Computed values

tetragonal Cd2ZnSeTe2(100) surface in No. 119, 11.0 Å thick by GGA-PBEsol -> electron affinity χ 4.04 eV
Pt3S2Se2Te2 in Cm, (010) surface, 3.8 Å film by HSE -> electron affinity χ 4.45 eV
monoclinic HfO2(010) surface in No. 12, 11.8 Å thick by TM -> electron affinity χ 2.56 eV [observed: HfO2 (phase not stated): electron affinity = 2.7 eV]
CdI2, mercury-for-cadmium substitution in a sheet, site fraction 1/12 by HSE03 -> electron affinity χ 4.26 eV
rhombohedral CsBiSTe(11-20) surface in No. 160, 10.9 Å thick by HSE -> electron affinity χ 2.39 eV
monoclinic Pb5S2I6 in No. 12, two-dimensional crystal, 1 monolayer by rVV10 -> electron affinity χ 3.83 eV
monoclinic ScBN2(001) surface in No. 12, 14.6 Å thick by r²SCAN+rVV10 -> electron affinity χ 4.26 eV
tetragonal Hg2SiS4(100) surface in No. 121, 8.7 Å thick by HSEsol -> electron affinity χ 4.15 eV
trigonal GaBNP(11-20) surface in No. 156, 6.4 Å thick by r²SCAN -> electron affinity χ 3.66 eV
Mg3BN3 in P4/mmm, (110) surface, 4.4 Å film by optB88-vdW -> electron affinity χ 3.43 eV
triclinic ZnVO3(001) surface in No. 2, 19.9 Å thick by r²SCAN -> electron affinity χ 4.44 eV
rhombohedral Zr3TiS8 in No. 166, two-dimensional crystal, 1 monolayer by r²SCAN+D3(BJ) -> electron affinity χ 5.61 eV
orthorhombic LaO2(010) surface in No. 38, 7.4 Å thick by r²SCAN+D4 -> electron affinity χ 1.93 eV
Fr3Bi in Fm-3m, (110) surface, 6.6 Å film by HSE (remark: doubtful: this k-mesh is coarse for a metal) -> electron affinity χ 1.92 eV
SrSiAs2, (110) film, about 10 Å thick (on the ordered crystal's own axes), with Bi for the outermost As by GGA-PBEsol -> electron affinity χ 3.50 eV
Hg4ZnSe2Te3 in Imm2, (100) surface, 6.6 Å film by HSE -> electron affinity χ 4.09 eV
tetragonal Mg2SnSiP4(100) surface in No. 82, 14.5 Å thick by LDA -> electron affinity χ 3.90 eV
CaBi2S4, neutral bismuth monovacancy in a sheet, cell size N_atoms = 28 by GGA-PBEsol (remark: doubtful) -> electron affinity χ 5.36 eV
Li2SrSnSe4 in I-42m, (100) surface, 3.5 Å film by r²SCAN+SOC -> electron affinity χ 3.82 eV
rhombohedral ZrTiNi2Ge2(11-20) surface in No. 160, 4.0 Å thick by r²SCAN+rVV10 -> electron affinity χ 3.82 eV
Mo2S2SeTe, two-dimensional crystal by LDA (remark: doubtful) -> electron affinity χ 3.95 eV
trigonal SrRuFeO6(11-20) surface in No. 149, 10.1 Å thick by GGA-PBEsol (remark: doubtful: the cell isn't fully relaxed) -> electron affinity χ 5.40 eV
orthorhombic In2SnO5(001) surface in No. 63, 15.7 Å thick by SG4 -> electron affinity χ 4.89 eV
orthorhombic AuInTe2 in No. 49, two-dimensional crystal, 1 monolayer by PBEsol+D4 -> electron affinity χ 3.87 eV